DFT results

Y5NbN6 (space group C2/m) by r²SCAN => elastic constant (C44) 143 GPa, elastic constant (C55) 144 GPa, elastic constant (C66) 137 GPa, elastic constant (C15) -6.8 GPa, elastic constant (C25) 7.0 GPa, elastic constant (C35) 0.5 GPa
CaCo2B2N (space group I4/mmm) by r²SCAN => width of hyperbolic range 0.00 eV, mean interband ε2 from 800 to 2500 nm 24